DFT results

* the reaction cyclo[CH(CH3)CH2CH2CH2CH2]* → cyclo[C(CH3)CH2CH2CH2CH2]* + H* on Ir(211): optB88-vdW//rev-vdW-DF2 (remark: not checked against measurements) energy of reaction with all species adsorbed separately -0.55 eV
* non-crystalline Si₃N₄ with 4.3 surface NH₂ and 4.3 surface NH per square nanometer, reaction Mo(MeCp)(CO)2(NO) → Mo(MeCp)(CO)(NO)* + CO (Mo(MeCp)(CO)2(NO) = dicarbonyl(methylcyclopentadienyl)(nitrosyl)molybdenum), supercell area of 1.16 nm²: ωB97M-V//r2SCAN+rVV10 (remark: not checked against measurements; its edge-sharing tetrahedra may be unusually reactive; one patch of a glass that a learned potential made; the slab has a lower form) ΔE, separated reactants → adsorbed products -0.43 eV, reaction energy from the separated reactants to the separated products -0.22 eV, desorption energy of the gaseous by-product 0.20 eV
* chlorinated monoclinic HfO2(-111), with 2.3 terminal Cl and 6.9 bridging Cl per nm², etch step *HfCl3 + *O + HF(g) + H2O(g) → *HfCl3-F + *O-H + H2O(g) (HF splitting its H-F bond over HfCl3 and O, with H2O as the proton's relay), 1.31 nm² cell: rev-vdW-DF2//r2SCAN+rVV10 (remark: not checked against measurements; includes the strain of a crowded layer) reaction energy from the separated reactants to the separated products 0.41 eV, overall reaction energy at the most favorable site found, separated reactants to separated products -0.28 eV
* non-crystalline MgSiO₃, reaction Si-O + HF → Si-F + H-O of one molecule with one Si-O bond, at one 1.64 Å bond between the attacked Si (bonded to 4 O) and the leaving O (bonded to 1 Si and 2 Mg, at 125° and 141° to the bond), selected for its low transition state: PBE0-D3(BJ) on r2SCAN+rVV10 geometries (remark: the same calculation in r2SCAN+rVV10 missed its lab check on reaction energies; a learned potential made the glass; other bonds change too; the search is unsure in glasses with a metal; the molecule splits at another bond first) E(product) − E(empty glass) − E(free molecule) -1.03 eV